DFT results

* CdZnW2O8 [P2], -3% biaxial strain parallel to (001): GGA-PBEsol (remark: doubtful) me* 2.28 m_0
* Ba2NF [P-3m1], +4.5% biaxial strain parallel to (0001): PW91 me* 0.31 m_0
* Ga2Al4As3Sb3 [Cm], -1.5% biaxial strain parallel to (100): PBE+D3(BJ) me* 0.08 m_0
* SnF2Br2 [Cmmm], -2.4% biaxial strain parallel to (010): DFT-LDA me* 0.38 m_0
* AgAl5S8 [F-43m], at 6 gigapascals: GGA-PBE me* 0.25 m_0
* MgCd2ZnS4 [P3m1], +2% [1-100] uniaxial strain, lateral dimensions fixed: BLYP me* 0.18 m_0
* SnGeSiSe6 [Cc]: r2SCAN meta-GGA me* 0.39 m_0
* rutile ZnF2, +0.8% strain applied along the [100] axis: mBJ me* 0.57 m_0
* NaYZr2O6 [Fm-3m]: optB88-vdW me* 0.52 m_0
* Na2Zn3Te4 [P-43m], +1% biaxial strain parallel to (111): DFT-LDA me* 0.09 m_0
* Bi2ScAlO6 [P4/mmm]: GGA-PBE me* 0.17 m_0
* Mg2ZnO3 [P-6m2], -1% biaxial strain parallel to (0001): r2SCAN meta-GGA me* 0.33 m_0
* α-AgSbS2 [C2/c]: GGA-PBE me* 0.60 m_0
* SiC [P-6m2], -1% strain applied along the [1-100] axis: r²SCAN+rVV10 me* 0.42 m_0; vs observed: unstrained SiC (phase not stated): electron mass = 0.6 m_e
* Li2Sr2CTe [Pmn21], +1.6% strain applied along the [100] axis: GGA-PBEsol me* 0.21 m_0
* TiGe3O8 [C2/m], +1% biaxial strain in the (010) plane: r2SCAN meta-GGA me* 1.32 m_0
* ordered In0.5Al0.5Sb [P-4m2], under biaxial strain of +2% in the (110) plane, other dimensions fixed: GGA-PBE (remark: doubtful: the gap is so narrow that the bands may be inverted) me* 0.02 m_0
* ordered GaP0.875Sb0.125 [Cm], +3% strain applied along the [010] axis: GGA-PBE me* 0.15 m_0
* YScInN3 [P3m1], under +4.5% shear between [11-20] and [1-100]: vdW-DF2 me* 0.49 m_0
* GeSiN2O [Cc], +1.5% biaxial strain parallel to (010): DFT-LDA me* 0.46 m_0
* ScGaAlN3 [P3m1]: GGA-PBEsol me* 0.25 m_0
* PtGeO2 [P4mm]: GGA-PBE (remark: doubtful) me* 0.39 m_0
* MgLaYO4 [I4mm]: mBJ me* 1.19 m_0
* Mg2CdZnTe4 [P1]: GGA-PBE me* 0.12 m_0
* Ca2ZnN2 [I4/mmm], under biaxial strain of +2.4% in the (001) plane, other dimensions fixed: GGA-PBE (remark: doubtful) me* 0.35 m_0
* NaH6SeO6F [R3]: DFT-LDA me* 0.85 m_0
* Ga2Al2SiO8 [C2/m], +1.6% biaxial strain parallel to (001): GGA-PBE me* 0.36 m_0
* PbGe4Se3Te2 [R3m]: mBJ me* 0.25 m_0
* HfSiC2 [P3m1]: revPBE me* 0.60 m_0
* Ti4Pt3NiGe4 [R3m], under biaxial strain of +3% in the (0001) plane, other dimensions fixed: mBJ (remark: doubtful) me* 2.76 m_0
* SiO2 [Fd-3m], -1.2% strain applied along the [001] axis: PBE+D3(BJ) me* 1.14 m_0; vs observed: SiO2 (amorphous): electron mass = 0.5 m_e (film, tunnelling effective mass, thermally grown thin oxide, Fowler-Nordheim tunnelling)
* cubic CsPbBr3, under +4.5% shear between [110] and [001]: GLLB-SC (remark: doubtful: the result may have an error that comes from the set-up or the analysis) me* 0.26 m_0